{"formula": "orthorhombic Fe2PtNi", "sg": "#47", "case": "(110) facet, thickness t = 6.4 Å", "xc": "SevenNet-l3i5 (machine-learned potential)", "γ_surf [J/m2]": 2.3}
{"formula": "MnBi", "sg": "P63/mmc", "case": "(11-20) surface, 4.1 Å film", "xc": "CHGNet 0.3.0 (machine-learned potential)", "γ_surf [J/m2]": 0.7}
{"formula": "orthorhombic TaW", "sg": "#65", "case": "(100) facet, thickness t = 4.8 Å", "xc": "AM05", "remark": "doubtful: it includes the strain energy of another functional's geometry", "γ_surf [J/m2]": 3.7}
{"formula": "orthorhombic NbW", "sg": "#65", "case": "(010) facet, thickness t = 11.4 Å", "xc": "r2SCAN", "remark": "doubtful: it includes the strain energy of another functional's geometry", "γ_surf [J/m2]": 2.8}
{"formula": "trigonal ordered AlP0.5As0.5", "sg": "#156", "case": "(11-20) facet, thickness t = 3.9 Å", "xc": "PBE+D4", "remark": "doubtful: it includes the strain energy of another functional's geometry", "γ_surf [J/m2]": 0.9}
{"formula": "monoclinic ordered Ta0.5Nb0.5P", "sg": "#8", "case": "(010) facet, thickness t = 8.4 Å", "xc": "r²SCAN+rVV10", "remark": "doubtful: it includes the strain energy of another functional's geometry", "γ_surf [J/m2]": 3.1}
{"formula": "TlGaTe2", "sg": "I4/mcm", "case": "(101) surface, 5.3 Å film", "xc": "PBEsol", "γ_surf [J/m2]": 0.2}
{"formula": "hcp Sc", "case": "(0001) facet, thickness t = 10.2 Å", "xc": "PBE", "remark": "doubtful: it includes the strain energy of another functional's geometry", "γ_surf [J/m2]": 1.3}